{"compound": "monoclinic Mg1 Te4 Y2", "space_group": "C2/m, monoclinic", "system": "300 K", "method": "r2SCAN+rVV10", "lattice contribution to the thermal conductivity [W/mK]": 2.4, "lattice contribution to thermal conductivity in the isotopically pure limit [W/mK]": 2.4, "phonon thermal conductivity for a grain size of 100 nm [W/mK]": 1.7, "lattice thermal diffusivity [mm²/s]": 1.9, "isochoric heat capacity per unit volume [MJ/(m³ K)]": 1.25, "heat-capacity-weighted anharmonic linewidth-to-frequency ratio in percent": 2.3}
{"compound": "trigonal Ba1 O6 W1 Zr1", "space_group": "P-31c, trigonal", "system": "600 K", "method": "r2SCAN", "lattice thermal conductivity (κl) along [100] [W/mK]": 1.6, "lattice thermal conductivity along [010] [W/mK]": 1.6, "lattice part of the thermal conductivity along c [W/mK]": 0.96}
{"compound": "orthorhombic Ag3 Nb1 Se2 Te2", "space_group": "Cmm2, orthorhombic", "system": "600 K", "method": "r2SCAN+rVV10", "lattice thermal conductivity (κl) along [100] [W/mK]": 0.81, "lattice thermal conductivity along [010] [W/mK]": 0.87, "lattice part of the thermal conductivity along c [W/mK]": 0.85}
{"compound": "monoclinic Ag3 P2 S8 Y1", "space_group": "C2/c, monoclinic", "system": "300 K", "method": "r2SCAN", "lattice thermal conductivity (κl) along [100] [W/mK]": 0.53, "lattice thermal conductivity along [010] [W/mK]": 0.66, "lattice part of the thermal conductivity along c [W/mK]": 0.67}
{"compound": "orthorhombic Cd2 O4 Si1", "space_group": "Fddd, orthorhombic", "system": "600 K", "method": "r2SCAN", "lattice contribution to the thermal conductivity [W/mK]": 2.1, "lattice contribution to thermal conductivity in the isotopically pure limit [W/mK]": 2.1, "phonon thermal conductivity for a grain size of 100 nm [W/mK]": 1.8, "lattice thermal diffusivity [mm²/s]": 0.69, "isochoric heat capacity per unit volume [MJ/(m³ K)]": 3.01, "heat-capacity-weighted anharmonic linewidth-to-frequency ratio in percent": 7.2}
{"compound": "orthorhombic As1 Mg1 O5 V1", "space_group": "P2₁2₁2₁, orthorhombic", "system": "300 K", "method": "r2SCAN", "lattice contribution to the thermal conductivity [W/mK]": 1.6, "lattice contribution to thermal conductivity in the isotopically pure limit [W/mK]": 1.6, "phonon thermal conductivity for a grain size of 100 nm [W/mK]": 1.5, "lattice thermal diffusivity [mm²/s]": 0.68, "isochoric heat capacity per unit volume [MJ/(m³ K)]": 2.36, "heat-capacity-weighted anharmonic linewidth-to-frequency ratio in percent": 3.4}
{"compound": "monoclinic Ba2 Bi2 O2 S3", "space_group": "C2/m, monoclinic", "system": "300 K", "method": "r2SCAN+rVV10", "lattice thermal conductivity (κl) along [100] [W/mK]": 1.4, "lattice thermal conductivity along [010] [W/mK]": 2.9, "lattice part of the thermal conductivity along c [W/mK]": 1.2}
{"compound": "rhombohedral Cu1 In4 Mn1 S8", "space_group": "R3m, rhombohedral", "system": "600 K", "method": "r2SCAN", "remark": "metallic, and in good metals electrons carry most of the heat; the lattice part leaves out scattering by electrons, so may be too high", "lattice thermal conductivity (κl) along [100] [W/mK]": 1.8, "lattice thermal conductivity along [010] [W/mK]": 1.8, "lattice part of the thermal conductivity along c [W/mK]": 1.6}
{"compound": "rhombohedral B2 Ge1 Ni1 O6", "space_group": "R-3, rhombohedral", "system": "300 K", "method": "r2SCAN+U", "lattice thermal conductivity (κl) along [100] [W/mK]": 24, "lattice thermal conductivity along [010] [W/mK]": 24, "lattice part of the thermal conductivity along c [W/mK]": 18}
{"compound": "skutterudite Sn3Ir2Se3", "space_group": "R-3", "system": "at 300 K", "method": "r2SCAN", "lattice thermal conductivity (κl) along [100] [W/mK]": 7.3, "lattice thermal conductivity along [010] [W/mK]": 7.3, "lattice part of the thermal conductivity along c [W/mK]": 8.0}
{"compound": "tetragonal Ga4 Sb2 Sn1 Te1", "space_group": "I-42m, tetragonal", "system": "600 K", "method": "r2SCAN+rVV10", "lattice contribution to the thermal conductivity [W/mK]": 6.4, "lattice contribution to thermal conductivity in the isotopically pure limit [W/mK]": 6.4, "phonon thermal conductivity for a grain size of 100 nm [W/mK]": 3.3, "lattice thermal diffusivity [mm²/s]": 4.5, "isochoric heat capacity per unit volume [MJ/(m³ K)]": 1.41, "heat-capacity-weighted anharmonic linewidth-to-frequency ratio in percent": 1.8}
{"compound": "hexagonal Ca3 S7 Sn2", "space_group": "P6₃, hexagonal", "system": "300 K", "method": "r2SCAN+rVV10", "lattice contribution to the thermal conductivity [W/mK]": 2.8, "lattice contribution to thermal conductivity in the isotopically pure limit [W/mK]": 2.8, "phonon thermal conductivity for a grain size of 100 nm [W/mK]": 1.8, "lattice thermal diffusivity [mm²/s]": 1.9, "isochoric heat capacity per unit volume [MJ/(m³ K)]": 1.47, "heat-capacity-weighted anharmonic linewidth-to-frequency ratio in percent": 2.1}